Relaxed structures from a DFT study of a Si vacancy near the interface of HfO2/SiO2 on Si0.75Ge0.25(001) strained to Si

They can include metastable forms and reference structures, such as a clean host or a free molecule. Learned potentials proposed many of the starting structures, and made any amorphous part.

A periodic cell (Ge22H4Hf33O130Si99, charge -1, net moment 1 μB), relaxed in HSE06:
288
Lattice="10.8885 0 0 0 10.8885 0 1.0626 -0.3853 38.1647" pbc="T T T"
O 2.701 2.73 0.131
O 8.317 8.106 0.142
Si 9.51 9.211 0.225
Si 2.04 7.023 0.332
Si 1.531 1.609 0.397
Si 4.036 3.596 0.412
Si 7.166 6.999 0.424
Si 3.944 9.492 0.412
Si 9.049 3.537 0.542
Si 7.443 1.757 0.599
Si 0.243 8.064 1.528
Si 8.567 0.014 1.629
Ge 5.546 8.23 1.623
Si 3.128 5.446 1.66
Ge 2.869 0.198 1.825
Ge 10.905 2.739 1.77
Ge 8.199 5.36 1.763
Si 5.602 2.357 2.005
Si 9.75 6.756 2.942
Si 1.47 9.516 2.95
Ge 6.974 9.691 2.93
Ge 1.558 4.175 2.969
Si 4.336 6.817 3.119
Si 9.738 1.296 3.205
Si 6.843 4.021 3.164
Si 5.551 0.448 4.004
Ge 2.945 2.584 4.271
Si 2.898 8.249 4.334
Ge 8.343 8.181 4.332
Si 0.205 5.521 4.422
Si 8.357 2.756 4.451
Si 5.611 5.455 4.524
Si 0.222 10.821 4.472
Si 4.289 9.763 5.55
Si 6.923 1.416 5.679
Si 4.178 4.072 5.727
Si 1.56 6.898 5.723
Si 1.53 1.381 5.786
Si 9.731 4.144 5.778
Si 6.987 6.855 5.802
Si 9.685 9.529 5.76
Si 5.601 8.319 7.033
Ge 8.287 0.03 7.083
Si 2.949 0.079 7.103
Ge 5.576 2.751 7.105
Si 11.064 2.763 7.145
Ge 2.869 5.496 7.12
Si 8.377 5.517 7.149
Ge 11.038 8.169 7.143
Si 4.288 6.895 8.446
Si 4.261 1.399 8.548
Si 9.681 1.4 8.479
Si 1.513 4.132 8.525
Ge 6.963 4.154 8.503
Ge 1.554 9.6 8.49
Si 6.955 9.566 8.514
Si 9.695 6.827 8.58
Si 11.002 0.035 9.852
Si 5.652 0.055 9.9
Ge 8.317 2.73 9.917
Si 2.92 2.822 9.867
Si 5.593 5.534 9.872
Si 11.065 5.471 9.926
Ge 2.932 8.201 9.91
Si 8.321 8.22 9.899
Si 1.514 1.425 11.087
Si 6.949 6.863 11.241
Si 9.67 4.137 11.255
Si 4.281 4.164 11.301
Si 1.534 6.835 11.294
Si 4.34 9.585 11.255
Si 9.665 9.579 11.303
Si 6.964 1.369 11.364
Ge 2.917 0.133 12.465
Ge 11.026 2.682 12.516
Ge 8.296 5.506 12.65
Si 11.06 8.211 12.638
Si 5.623 2.771 12.713
Si 2.952 5.566 12.671
Ge 5.654 8.214 12.719
Si 8.309 0.004 12.76
Si 1.612 9.618 13.84
Ge 1.539 4.099 13.853
Si 9.737 1.34 14.039
Si 4.251 1.362 14.027
Si 9.707 6.877 14.038
Si 6.953 4.128 14.118
Si 4.216 6.93 14.166
Ge 7.013 9.544 14.316
Si 2.612 2.523 15.201
Si 10.876 5.234 15.187
Si 0.52 0.199 15.266
Si 8.673 2.992 15.285
Si 3.235 8.797 15.308
Si 5.026 10.447 15.345
Si 5.827 5.775 15.427
Si 8.231 7.853 15.607
O 1.539 1.399 15.707
O 9.773 4.128 15.756
O 7.04 6.775 15.87
H 0.734 5.839 16.31
O 8.137 2.232 16.635
O 3.042 3.3 16.564
O 11.175 10.276 16.684
H 5.254 -0.01 16.755
O 2.462 8.686 16.791
O 5.143 5.39 16.862
O 8.882 8.072 17.113
Si 1.264 9.392 17.644
Si 7.856 2.718 18.147
Si 2.579 3.392 18.104
O 6.454 3.523 18.106
O 1.061 3.996 18.228
O 10.039 5.93 18.181
Si 5.31 4.649 18.273
Si 9.784 7.519 18.348
O 11.211 8.278 18.348
O 9.218 3.485 18.624
O 2.656 1.925 18.752
O 3.814 4.23 18.771
Si 10.495 4.498 18.801
O 1.949 10.283 18.814
O 7.506 1.48 19.105
O 5.934 5.572 19.455
Si 2.05 0.763 19.673
O 9.026 7.766 19.794
O 11.435 1.258 20.057
O 6.662 10.076 20.142
Si 7.531 0.548 20.41
O 10.707 4.705 20.38
O 9.117 0.241 20.645
O 2.914 0.578 21.022
Si 6.379 5.182 20.965
Si 10.387 1.019 21.234
O 7.819 4.525 21.25
Si 9.198 7.981 21.392
Hf 6.001 8.789 21.46
O 5.274 4.16 21.604
O 6.377 6.65 21.674
O 7.053 1.219 21.792
O 3.246 5.757 21.846
O 10.357 8.932 21.804
Hf 9.71 4.452 21.995
O 10.033 2.402 22.077
O 4.161 8.222 22.058
O 9.311 6.562 22.231
O 7.85 8.55 22.208
O 2.854 3.144 22.343
O 1.565 7.704 22.327
Si 3.886 4.367 22.368
O 11.051 0.27 22.51
Si 3.023 7.186 22.55
O 5.424 10.247 22.746
Hf 3.135 1.029 22.933
O 11.277 4.791 23.324
Hf 0.705 9.229 23.311
Hf 7.578 6.622 23.498
O 2.604 9.956 23.453
Hf 6.582 0.843 23.688
O 4.888 1.919 23.745
O 1.591 1.81 23.892
O 3.843 4.596 24.022
O 6.475 4.996 24.003
Hf 10.442 1.534 24.129
O 8.856 4.854 24.118
O 8.41 1.971 24.175
O 3.354 7.205 24.221
O 5.886 7.593 24.229
Hf 4.453 9.188 24.304
Hf 1.848 3.819 24.354
O 11.466 7.816 24.837
Hf 10.427 6.019 24.906
O 10.648 10.601 24.911
O 8.73 7.422 24.958
O 6.233 10.146 25.061
O 3.724 0.309 25.25
Hf 7.502 3.595 25.199
Hf 5.049 5.902 25.173
O 11.013 3.047 25.438
O 1.38 5.471 25.629
O 6.579 1.666 25.694
Hf 4.542 2.164 25.887
O 2.721 2.99 26.064
O 5.587 3.988 26.107
Hf 2.165 7.299 26.189
O 3.719 8.756 26.203
O 6.707 6.243 26.512
O 3.759 6.005 26.684
O 8.619 9.747 26.699
O 9.79 5.975 26.781
Hf 6.835 -0.261 26.928
O 1.471 0.751 27.032
Hf 8.31 7.558 26.963
Hf 10.538 10.409 26.97
O 7.991 3.73 27.094
O 1.292 9.099 27.05
Hf 3.032 10.448 27.097
O 9.941 1.435 27.225
Hf 0.95 2.688 27.346
O 4.708 0.874 27.525
O 6.51 8.809 27.735
Hf 6.523 4.894 28.087
O 1.96 6.882 28.243
O 9.983 7.907 28.199
O 7.273 1.12 28.356
O 10.397 3.891 28.377
O 2.258 3.759 28.496
Hf 8.885 2.473 28.571
O 4.927 3.658 28.656
Hf 3.391 5.445 28.677
O 8.034 6.152 28.73
Hf 9.966 5.83 28.933
O 5.23 6.378 29.023
O 10.637 10.303 29.043
O 2.786 9.7 29.055
Hf 0.843 8.483 29.155
Hf 5.618 1.859 29.405
O 0.936 1.845 29.532
O 7.313 3.432 29.602
Hf 5.782 8.32 29.572
O 5.425 10.473 29.837
O 3.747 1.489 30.072
O 11.084 6.901 30.279
O 9.285 1.833 30.448
Hf 2.372 2.946 30.388
O 7.396 8.211 30.549
O 2.905 5.071 30.552
Hf 3.624 10.35 30.709
Hf 10.912 0.453 30.764
O 9.562 4.611 30.935
O 4.424 8.464 31.065
O 0.912 9.323 31.057
O 5.873 2.462 31.454
Hf 7.951 3.195 31.607
O 1.963 0.815 31.769
O 1.08 3.645 31.849
Si 7.736 8.37 32.12
O 3.537 3.361 32.245
Si 10.599 4.454 32.156
O 7.078 4.875 32.266
Hf 11.182 7.826 32.327
O 2.416 7.179 32.429
O 9.191 7.793 32.354
O 9.908 0.054 32.453
O 7.501 9.905 32.531
Hf 2.539 5.152 32.65
Si 4.848 2.572 32.733
O 7.845 1.649 32.819
O 11.262 5.773 32.792
O 6.521 7.548 32.913
O 3.221 9.811 32.868
Si 8.452 0.198 33.134
O 4.257 1.085 33.052
O 4.742 5.921 33.109
Hf 4.069 7.924 33.143
Si 2.75 0.445 33.172
O 9.777 3.546 33.254
Si 6.389 5.902 33.268
O 5.418 3.266 34.093
O 11.201 8.67 34.107
O 1.914 0.754 34.472
O 2.474 5.168 34.597
O 7.189 5.813 34.676
O 8.338 0.011 34.754
Si 9.982 3.38 34.931
O 3.433 7.581 34.981
O 11.513 2.843 35.252
O 8.787 2.444 35.436
O 9.618 4.86 35.448
O 9.28 7.411 35.398
O 3.494 2.448 35.544
Si 10.772 8.084 35.544
O 6.197 1.416 35.585
Si 1.948 1.893 35.646
Si 5.127 2.659 35.617
Si 8.487 6.022 35.647
Si 2.469 6.416 35.625
Si 7.812 1.173 35.755
O 11.843 6.923 35.876
O 10.833 9.146 36.786
O 5.541 3.486 36.964
O 1.81 1.175 37.072
O 2.9 5.855 37.078
O 7.851 5.979 37.127
O 8.041 0.788 37.287
H 10.566 3.541 37.357
H 5.635 9.701 37.363
O 3.974 7.939 38.049

A periodic cell (Ge22H4Hf33O130Si99), relaxed in HSE06:
288
Lattice="10.8885 0 0 0 10.8885 0 1.0626 -0.3853 38.1647" pbc="T T T"
O 2.551 3.095 0.001
Si 3.965 3.888 0.183
O 8.404 8.018 0.214
Si 9.463 9.252 0.248
Si 4.167 9.434 0.244
Si 1.599 1.807 0.28
Si 2.011 7.143 0.336
Si 7.209 6.95 0.445
Si 7.367 1.724 0.499
Si 9.042 3.487 0.546
Ge 3.27 0.409 1.444
Si 5.343 2.427 1.517
Si 0.297 8.24 1.558
Si 8.431 0.016 1.678
Si 3.088 5.537 1.653
Ge 5.594 8.187 1.658
Ge 10.912 2.662 1.786
Ge 8.195 5.293 1.791
Si 9.797 6.773 2.948
Si 1.721 9.717 2.929
Ge 1.671 4.051 2.989
Ge 6.844 9.737 3.041
Si 6.718 3.879 3.096
Si 4.34 6.808 3.142
Si 9.718 1.235 3.209
Ge 3.17 2.458 4.411
Si 8.275 2.664 4.426
Si 0.231 5.431 4.42
Si 2.93 8.247 4.367
Ge 8.347 8.179 4.368
Si 0.304 -0.042 4.466
Si 5.352 0.27 4.457
Si 5.619 5.396 4.506
Si 1.559 6.852 5.711
Si 1.591 1.35 5.85
Si 6.932 1.352 5.803
Si 4.242 4.063 5.817
Si 9.699 4.067 5.752
Si 7.018 6.781 5.808
Si 9.761 9.506 5.751
Si 4.263 9.564 5.82
Ge 8.36 -0.028 7.132
Si 2.924 0.01 7.23
Ge 5.618 2.73 7.207
Si 11.072 2.729 7.156
Ge 2.875 5.478 7.151
Si 8.401 5.452 7.167
Ge 11.061 8.119 7.163
Si 5.652 8.167 7.16
Si 9.724 1.356 8.526
Si 1.516 4.101 8.544
Si 4.303 6.802 8.541
Si 4.277 1.357 8.607
Ge 7.009 4.122 8.579
Si 9.712 6.778 8.595
Ge 1.538 9.527 8.577
Si 7.008 9.505 8.556
Si 5.686 0.005 9.929
Si 11.011 -0.015 9.92
Si 2.927 2.788 9.9
Si 8.353 8.163 9.944
Ge 8.356 2.68 9.966
Si 11.081 5.434 9.955
Si 5.618 5.465 9.954
Ge 2.953 8.147 9.97
Si 1.535 1.383 11.126
Si 9.696 4.099 11.294
Si 1.548 6.785 11.337
Si 6.971 6.821 11.291
Si 4.368 9.544 11.288
Si 6.988 1.32 11.4
Si 4.292 4.102 11.356
Si 9.677 9.528 11.358
Ge 2.949 0.096 12.498
Ge 11.049 2.642 12.55
Si 2.968 5.52 12.708
Ge 8.318 5.462 12.69
Si 11.083 8.167 12.68
Si 8.322 -0.043 12.804
Si 5.644 2.715 12.755
Ge 5.676 8.181 12.755
Ge 1.555 4.058 13.886
Si 1.636 9.582 13.867
Si 4.274 1.315 14.071
Si 9.755 1.301 14.065
Si 9.728 6.837 14.072
Si 6.967 4.087 14.15
Si 4.229 6.898 14.188
Ge 7.024 9.508 14.357
Si 2.63 2.485 15.229
Si 10.898 5.195 15.221
Si 0.538 0.162 15.291
Si 8.692 2.953 15.31
Si 3.249 8.757 15.343
Si 5.833 5.742 15.446
Si 5.04 10.403 15.392
Si 8.243 7.815 15.628
O 1.557 1.36 15.728
O 9.792 4.088 15.774
O 7.057 6.73 15.88
H 0.767 5.8 16.335
O 3.054 3.281 16.577
O 8.156 2.188 16.651
O 11.185 10.232 16.696
H 5.272 -0.055 16.8
O 2.469 8.641 16.814
O 5.118 5.386 16.866
O 8.892 8.054 17.122
Si 1.272 9.354 17.669
Si 2.585 3.369 18.118
O 6.468 3.533 18.058
Si 7.856 2.706 18.152
O 1.065 3.971 18.231
O 10.038 5.902 18.166
Si 5.309 4.635 18.274
Si 9.788 7.489 18.359
O 11.217 8.242 18.366
O 9.221 3.462 18.631
O 2.666 1.894 18.744
O 3.821 4.204 18.783
Si 10.499 4.478 18.804
O 1.956 10.256 18.825
O 7.463 1.487 19.111
O 5.938 5.56 19.446
Si 2.053 0.743 19.675
O 9.017 7.738 19.79
O 11.438 1.249 20.044
O 6.658 10.067 20.129
Si 7.524 0.538 20.403
O 10.711 4.706 20.376
O 9.115 0.245 20.608
O 2.914 0.566 21.023
Si 6.374 5.181 20.961
Si 10.38 1.019 21.214
O 7.814 4.526 21.243
Si 9.192 7.978 21.385
Hf 5.991 8.788 21.453
O 5.268 4.158 21.593
O 6.369 6.653 21.66
O 7.058 1.204 21.788
O 3.239 5.757 21.83
O 10.352 8.937 21.774
Hf 9.703 4.453 21.986
O 4.147 8.224 22.039
O 10.025 2.403 22.055
O 9.31 6.565 22.229
O 7.845 8.55 22.198
O 2.845 3.144 22.327
O 1.551 7.702 22.311
Si 3.878 4.366 22.353
O 11.036 0.271 22.494
Si 3.011 7.186 22.532
O 5.408 10.252 22.733
Hf 3.129 1.031 22.93
O 11.269 4.799 23.307
Hf 0.694 9.232 23.29
O 2.59 9.955 23.442
Hf 7.57 6.63 23.484
Hf 6.572 0.843 23.678
O 4.884 1.931 23.727
O 1.58 1.815 23.878
O 3.833 4.596 24.007
O 6.462 5.005 23.982
Hf 10.431 1.54 24.108
O 8.847 4.86 24.104
O 8.4 1.978 24.157
O 3.344 7.207 24.204
O 5.873 7.603 24.203
Hf 1.836 3.826 24.333
Hf 4.439 9.19 24.284
O 11.457 7.826 24.821
Hf 10.42 6.03 24.885
O 8.723 7.436 24.938
O 10.637 10.608 24.891
O 6.217 10.15 25.049
Hf 5.033 5.913 25.148
O 3.708 0.326 25.222
Hf 7.491 3.603 25.168
O 11 3.06 25.416
O 1.371 5.481 25.611
O 6.567 1.673 25.679
Hf 4.53 2.185 25.858
O 2.708 3.003 26.05
O 5.579 4.003 26.087
Hf 2.151 7.311 26.171
O 3.704 8.769 26.183
O 6.693 6.266 26.482
O 3.75 6.022 26.67
O 8.609 9.762 26.676
O 9.787 5.997 26.762
Hf 6.826 -0.25 26.907
Hf 8.301 7.575 26.937
Hf 10.528 10.423 26.944
O 1.456 0.768 27.012
O 1.279 9.115 27.032
O 7.982 3.751 27.061
Hf 3.017 10.466 27.067
O 9.929 1.451 27.197
Hf 0.937 2.707 27.319
O 4.688 0.897 27.5
O 6.507 8.817 27.713
Hf 6.509 4.916 28.048
O 1.937 6.895 28.228
O 9.972 7.927 28.183
O 7.26 1.139 28.33
O 10.383 3.913 28.355
Hf 8.872 2.497 28.529
O 2.24 3.784 28.48
O 4.907 3.683 28.623
Hf 3.376 5.465 28.657
O 8.024 6.167 28.697
Hf 9.956 5.855 28.906
O 5.216 6.394 29.001
O 2.769 9.715 29.031
O 10.621 10.322 29.022
Hf 0.827 8.503 29.138
Hf 5.594 1.883 29.346
O 0.918 1.87 29.505
Hf 5.772 8.326 29.541
O 7.299 3.467 29.559
O 5.41 10.481 29.793
O 3.732 1.511 30.046
O 11.062 6.929 30.276
O 9.267 1.869 30.417
Hf 2.35 2.967 30.363
O 2.894 5.099 30.543
O 7.381 8.184 30.525
Hf 10.891 0.481 30.727
Hf 3.621 10.368 30.669
O 9.545 4.643 30.917
O 4.421 8.481 31.047
O 0.89 9.35 31.044
O 5.855 2.492 31.384
Hf 7.929 3.239 31.548
O 1.945 0.844 31.732
O 1.063 3.68 31.831
Si 10.584 4.49 32.134
Si 7.715 8.395 32.087
O 3.507 3.378 32.225
O 7.077 4.919 32.247
Hf 11.161 7.862 32.312
O 9.879 0.086 32.417
O 2.402 7.205 32.419
O 9.173 7.84 32.359
O 7.463 9.946 32.438
Si 4.831 2.582 32.65
Hf 2.519 5.181 32.632
O 7.816 1.697 32.773
O 11.245 5.804 32.784
O 3.201 9.831 32.836
O 6.512 7.585 32.914
O 4.251 1.098 33
Si 8.408 0.235 33.054
Si 2.737 0.466 33.121
O 4.736 5.948 33.106
Hf 4.064 7.952 33.106
O 9.769 3.584 33.241
Si 6.383 5.935 33.255
O 5.448 3.28 33.985
O 11.174 8.699 34.113
O 1.898 0.781 34.422
O 2.466 5.23 34.597
O 8.258 0.031 34.67
O 7.183 5.837 34.673
Si 9.979 3.413 34.898
O 3.434 7.649 34.97
O 11.515 2.884 35.23
O 3.499 2.484 35.444
O 8.804 2.454 35.413
O 9.266 7.432 35.428
Si 5.121 2.755 35.504
O 9.608 4.875 35.463
Si 1.955 1.937 35.565
Si 8.476 6.039 35.645
Si 2.471 6.488 35.61
Si 10.751 8.121 35.55
Si 7.815 1.192 35.695
O 6.205 1.53 35.654
O 11.847 6.991 35.907
O 5.447 3.747 36.754
O 10.768 9.182 36.813
O 1.86 1.214 37.008
O 2.921 5.969 37.085
O 7.849 5.991 37.141
H 5.894 9.419 37.13
O 8.144 0.688 37.183
H 10.574 3.499 37.37
O 3.96 8.073 38.094

A periodic cell (Ge22H4Hf33O130Si99, charge -3, net moment 1 μB), relaxed in HSE06:
288
Lattice="10.8885 0 0 0 10.8885 0 1.0626 -0.3853 38.1647" pbc="T T T"
O 2.769 2.75 0.09
O 8.334 8.106 0.135
Si 9.496 9.239 0.238
Si 2.007 6.982 0.337
Si 3.957 9.405 0.341
Si 1.625 1.615 0.387
Si 4.095 3.656 0.358
Si 7.194 6.992 0.438
Si 9.16 3.563 0.544
Si 7.5 1.823 0.558
Si 0.256 8.098 1.534
Si 8.514 0.034 1.645
Ge 5.56 8.22 1.626
Si 3.13 5.426 1.669
Ge 2.993 0.149 1.756
Ge 0.093 2.7 1.792
Ge 8.262 5.368 1.766
Si 5.634 2.439 1.871
Si 1.525 9.539 2.936
Ge 1.698 4.043 3.032
Si 9.784 6.772 2.955
Ge 6.826 9.819 2.956
Si 6.86 4.039 3.124
Si 4.333 6.819 3.121
Si 9.738 1.288 3.204
Si 5.2 0.672 3.936
Ge 8.306 8.236 4.304
Ge 3.178 2.44 4.394
Si 8.322 2.736 4.44
Si 0.245 5.46 4.412
Si 2.906 8.25 4.358
Si 5.623 5.453 4.515
Si 0.252 10.833 4.465
Si 6.816 1.397 5.613
Si 4.292 9.766 5.587
Si 1.553 6.882 5.717
Si 9.686 9.543 5.741
Si 1.56 1.374 5.816
Si 4.207 4.1 5.788
Si 9.719 4.119 5.764
Si 6.991 6.868 5.792
Ge 8.243 0.043 7.032
Si 5.588 8.303 7.044
Si 2.932 0.038 7.147
Ge 5.604 2.757 7.138
Si 11.062 2.753 7.143
Ge 2.865 5.511 7.141
Si 8.379 5.514 7.137
Ge 11.025 8.165 7.131
Si 9.661 1.383 8.457
Si 1.51 4.124 8.53
Ge 6.984 4.155 8.525
Si 4.294 6.886 8.471
Ge 1.535 9.573 8.518
Si 6.958 9.559 8.504
Si 4.261 1.391 8.553
Si 9.695 6.819 8.576
Si 5.655 0.046 9.902
Si 10.978 0.021 9.852
Ge 8.332 2.718 9.926
Si 2.919 2.81 9.873
Si 5.595 5.519 9.89
Si 11.064 5.463 9.931
Ge 2.931 8.186 9.929
Si 8.318 8.213 9.897
Si 1.506 1.409 11.083
Si 6.948 6.855 11.249
Si 4.282 4.147 11.313
Si 9.677 4.123 11.267
Si 1.536 6.819 11.307
Si 4.34 9.578 11.263
Si 9.658 9.565 11.313
Si 6.968 1.359 11.369
Ge 2.909 0.12 12.472
Ge 11.036 2.668 12.527
Si 11.061 8.199 12.646
Si 5.625 2.754 12.723
Ge 8.292 5.489 12.655
Si 2.956 5.551 12.684
Ge 5.654 8.207 12.729
Si 8.309 -0.009 12.771
Ge 1.55 4.08 13.868
Si 1.612 9.602 13.858
Si 4.252 1.344 14.031
Si 9.746 1.321 14.046
Si 9.711 6.857 14.038
Si 6.952 4.111 14.133
Si 4.218 6.92 14.177
Ge 7.018 9.531 14.33
Si 2.623 2.505 15.216
Si 10.882 5.216 15.191
Si 0.525 0.182 15.291
Si 8.68 2.971 15.289
Si 3.238 8.786 15.327
Si 5.825 5.763 15.441
Si 5.029 10.433 15.354
Si 8.24 7.831 15.609
O 1.543 1.386 15.717
O 9.777 4.112 15.758
O 7.044 6.759 15.877
H 0.743 5.824 16.31
O 8.161 2.198 16.637
O 3.062 3.267 16.582
O 11.193 10.272 16.718
H 5.248 -0.015 16.763
O 2.477 8.686 16.815
O 5.132 5.4 16.877
O 8.909 8.039 17.105
Si 1.281 9.386 17.684
Si 7.863 2.698 18.144
Si 2.599 3.35 18.126
O 6.479 3.531 18.051
O 1.078 3.953 18.238
O 10.071 5.894 18.168
Si 5.323 4.635 18.277
Si 9.805 7.481 18.345
O 11.225 8.254 18.355
O 9.23 3.454 18.625
O 2.69 1.884 18.769
O 3.834 4.2 18.779
Si 10.512 4.465 18.812
O 1.965 10.262 18.861
O 7.456 1.475 19.097
O 5.956 5.539 19.463
Si 2.101 0.742 19.739
O 9.023 7.707 19.774
O 0.603 1.256 20.111
O 6.695 10.022 20.095
Si 7.569 0.49 20.365
O 10.722 4.686 20.383
O 9.171 0.218 20.495
Si 6.403 5.155 20.978
O 2.961 0.568 21.077
Si 10.377 0.993 21.22
O 7.841 4.502 21.255
Si 9.228 7.944 21.37
Hf 6.028 8.761 21.448
O 5.295 4.138 21.612
O 6.403 6.631 21.669
O 10.42 8.878 21.712
O 7.165 1.12 21.78
O 3.281 5.722 21.87
O 10.006 2.375 22.048
Hf 9.743 4.421 22.018
O 4.174 8.194 22.035
O 9.336 6.539 22.229
O 7.892 8.533 22.185
O 2.866 3.127 22.34
O 1.58 7.66 22.319
Si 3.913 4.33 22.396
O 10.922 0.208 22.524
Si 3.042 7.158 22.546
O 5.478 10.197 22.725
Hf 3.173 1.075 23.032
O 11.295 4.744 23.336
Hf 0.713 9.203 23.281
O 2.59 9.924 23.432
Hf 7.603 6.612 23.496
O 5.043 1.928 23.621
Hf 6.646 0.798 23.676
O 1.497 1.781 23.84
O 6.483 5 24.006
Hf 10.411 1.502 24.141
O 3.89 4.545 24.055
O 8.862 4.848 24.117
O 8.404 1.983 24.163
O 3.373 7.186 24.214
O 5.899 7.592 24.2
Hf 4.448 9.179 24.261
Hf 1.881 3.723 24.399
O 11.472 7.797 24.811
Hf 10.458 5.988 24.902
O 8.741 7.427 24.948
O 10.63 10.571 24.924
O 3.706 0.344 25.138
O 6.192 10.134 25.064
Hf 7.484 3.582 25.188
Hf 5.057 5.92 25.169
O 10.985 3.028 25.461
O 1.395 5.47 25.637
O 6.566 1.665 25.675
Hf 4.48 2.243 25.695
O 5.592 4.024 26.131
O 2.657 2.999 26.182
Hf 2.162 7.31 26.179
O 3.699 8.791 26.164
O 6.697 6.286 26.505
O 3.771 6.039 26.69
O 8.565 9.776 26.692
O 9.796 5.994 26.779
Hf 6.751 -0.218 26.92
Hf 8.295 7.597 26.941
O 1.429 0.749 27.023
O 1.272 9.102 27.033
Hf 10.498 10.39 26.969
Hf 3.028 10.502 27.04
O 7.982 3.753 27.078
O 9.905 1.423 27.239
Hf 0.921 2.691 27.367
O 4.687 0.872 27.46
O 6.477 8.83 27.733
Hf 6.502 4.92 28.064
O 1.95 6.901 28.238
O 9.975 7.958 28.163
O 7.234 1.145 28.358
O 10.358 3.905 28.385
Hf 8.85 2.488 28.548
O 2.187 3.823 28.54
O 4.883 3.717 28.674
Hf 3.384 5.464 28.675
O 8.026 6.18 28.71
Hf 9.953 5.857 28.899
O 5.224 6.407 29.022
O 2.779 9.726 29.006
Hf 0.848 8.507 29.132
O 10.626 10.316 29.054
Hf 5.563 1.89 29.347
O 0.928 1.862 29.533
O 7.283 3.467 29.577
Hf 5.761 8.345 29.561
O 5.386 10.494 29.822
O 3.711 1.507 30.048
O 11.057 6.941 30.263
O 9.268 1.861 30.433
Hf 2.358 2.979 30.387
O 7.377 8.235 30.541
O 2.92 5.117 30.567
Hf 10.899 0.479 30.75
Hf 3.584 10.36 30.682
O 9.537 4.635 30.939
O 0.95 9.349 31.045
O 4.397 8.484 31.062
O 5.849 2.483 31.417
Hf 7.923 3.223 31.568
O 1.951 0.84 31.771
O 1.066 3.685 31.838
Si 7.721 8.401 32.107
O 3.52 3.38 32.243
Si 10.58 4.486 32.152
O 7.067 4.902 32.256
O 9.183 7.841 32.343
Hf 11.175 7.863 32.312
O 9.889 0.069 32.433
O 2.402 7.208 32.438
O 7.476 9.937 32.515
Hf 2.525 5.179 32.64
Si 4.84 2.59 32.705
O 7.833 1.684 32.794
O 11.245 5.811 32.777
O 6.519 7.574 32.914
O 3.211 9.831 32.876
O 4.255 1.105 33.038
Si 8.432 0.23 33.109
O 4.739 5.948 33.115
Hf 4.055 7.948 33.148
Si 2.748 0.468 33.166
O 9.789 3.574 33.263
Si 6.386 5.928 33.266
O 5.432 3.283 34.055
O 11.186 8.699 34.101
O 1.919 0.779 34.471
O 2.45 5.184 34.588
O 8.326 0.047 34.728
O 7.198 5.831 34.67
Si 9.997 3.411 34.931
O 3.427 7.579 34.99
O 11.522 2.861 35.261
O 8.793 2.481 35.422
O 9.271 7.438 35.395
O 3.505 2.484 35.51
O 9.631 4.889 35.457
Si 10.762 8.116 35.544
O 6.209 1.464 35.6
Si 1.967 1.918 35.645
Si 5.136 2.708 35.588
Si 2.45 6.42 35.63
Si 7.826 1.207 35.744
Si 8.49 6.044 35.651
O 11.833 6.956 35.87
O 10.82 9.173 36.792
O 5.535 3.589 36.896
O 1.864 1.195 37.072
O 2.834 5.816 37.081
O 7.857 5.993 37.131
O 8.111 0.803 37.257
H 5.669 9.568 37.278
H 10.697 3.618 37.381
O 3.988 7.845 38.001
